DFT results

crystal & space group & case & theory & number of unpaired spins in charge state 0 & Mn site-projected magnetic moment inside the PAW augmentation sphere, defect charge 0 [Bohr magnetons] \\
\hline
ordered Mg$_{0.125}$Zn$_{0.875}$Se & F-43m & zinc-site manganese, chemically ordered alloy, 4b site, 4 Se neighbors, mean bond length 2.47 Å & r2SCAN meta-GGA & 5 & 4.40 \\